First-principles data

compound; symmetry; functional; remark; result
OsAl; Pm-3m, cubic; PBEsol + non-self-consistent spin-orbit coupling on rescaled r²SCAN geometries; not checked against measurements; ballistic conductance per cross-sectional area of the bulk crystal for [011] transport at 300 K 1.25 ×10¹⁵ S/m²
OsSi; Pm-3m, cubic; PBEsol on rescaled r²SCAN geometries; not checked against measurements; ballistic conductance per cross-sectional area of the bulk crystal for [10-1] transport at 300 K 0.470 ×10¹⁵ S/m²
AuAl2; Fm-3m, cubic; PBEsol + non-self-consistent spin-orbit coupling on rescaled r²SCAN geometries; not checked against measurements; ballistic conductance per cross-sectional area of the bulk crystal for [110] transport at 300 K 0.666 ×10¹⁵ S/m²